Calculated properties

T′-La4Ni3O8, point defect Fe_Ni (site 1 of 2), 1-in-6 replacement by DFT-r2SCAN -> lattice constant a 3.977 angstrom, length of lattice vector c 26.20 angstrom, doped-site bond distance d_avg, averaged over the 4 nearest neighbours 1.959 angstrom, atomic volume change ΔΩ/Ω_0 1.903 %
ordered YAs0.2Sb0.8(100) (I4/mmm), 8.6 Å thick by DFT-PBEsol -> E_vac − E_F 3.94 eV
TaWMo2Ge4Si4 (Imm2) by DFT-HSE06 -> volume per atom 14.4 Å3/atom
calcium mercury bromide Ca2HgBr6 (C2/m), neutral point defect V_Br (next to 1 Ca and 2 Hg), 27-atom cell, chemical potentials of the pure elements by vdW-DF3-opt2 -> formation energy 2.44 eV
intermetallic CuGaSn (R-3m) by PET-OMAD-S (machine-learned potential) (remark: without LO-TO splitting) -> ω_max(Γ) 183 cm-1
ordered Hg0.5Zn0.5Te (C222) by DFT-HSE06 -> theoretical largest eigenvalue gap in the neighborhood of the Fermi level 0.972 eV, theoretical ε(lowest unoccupied) − ε(highest occupied) 0.972 eV
intermetallic ZrPd5Ga (P4/mmm) by DFT-r2SCAN -> DOS within ~0.4 eV of E_F 0.183 states/eV per atom
gold indium bismuth antimonide Au3In3BiSb2 (P3m1), point defect Ga_Au (next to 4 In and 4 Sb), 1-in-12 replacement by HISS (remark: doubtful) -> DOS within ~0.4 eV of E_F 0.323 states/eV per atom
intermetallic Sc6Ru5Fe (Immm), neutral point defect Sc_Ru (site 2 of 3), 24-atom cell, chemical potentials of the pure elements by DFT-r2SCAN (remark: doubtful) -> formation energy 1.15 eV
intermetallic Y3Cu4Ga4 (Immm) by DFT-r2SCAN -> E_form -0.48 eV/atom
intermetallic VCo3 (Pm-3m), point defect Ge_V, 1-in-8 replacement by DFT-r2SCAN -> substitution energy E_sub 0.52 eV
intermetallic WIr3 (Pm-3m), neutral point defect O_i, 32-atom host supercell by DFT-PBEsol -> DOS within ~0.4 eV of E_F 0.688 states/eV per atom
famatinite-type Cu3AsSe4, point defect Sc_Cu (site 1 of 2), 1-in-12 replacement by DFT-r2SCAN -> substitution energy E_sub -2.56 eV
Ca6Mg2O (Fm-3m), (111) surface, 17.5 Å film by DFT-r2SCAN -> ⟨d_NN⟩ 2.706 angstrom, vertical distance between the film's topmost and bottommost nuclei 14.60 angstrom, shortest nearest-neighbor distance 2.434 angstrom
intermetallic Y5Ru4Ni(101) (P4/mmm), 6.6 Å thick by MACE-MPA-0 (machine-learned potential) -> surface energy 1.64 J/m2
TaNb2W3 (P4/mmm), (110) surface, 9.1 Å film by DFT (LDA) -> E_vac − E_F 4.52 eV
Au3In2Sn (P21/m), (010) surface, 7.7 Å film by DFT-PBEsol -> E_vac − E_F 4.03 eV
intermetallic ZrNbW4 (F-43m), neutral point defect V_W, 24-atom host supercell by MS-PBEl -> DOS within ~0.4 eV of E_F 0.646 states/eV per atom
AgIn2SbTe2(110) (Cmc21), 13.7 Å thick by DFT-HSE06 -> theoretical E_gap 0.96 eV
intermetallic SrCuIn3 (I4mm), point defect Ag_Cu, 1-in-5 replacement by DFT-HSE06 -> DOS within ~0.4 eV of E_F 0.346 states/eV per atom
intermetallic MgSc3In(010) (Cmcm), 10.3 Å thick by LDA (VWN) -> DOS within ~0.2 eV of E_F 1.674 states/eV per atom
intermetallic W5Mo(110) (C2/m), 9.0 Å thick by DFT-HSE06 -> theoretical E_gap 0.00 eV
KHO (P21/c), point defect Na_K, 1-in-24 replacement by r2SCAN+D3(BJ) -> substitution energy E_sub 0.30 eV
Mg2YNi, (001) film, about 12 Å thick (on the ordered crystal's own axes), with In for the outermost Mg by DFT-HSE06 -> theoretical E_gap 0.00 eV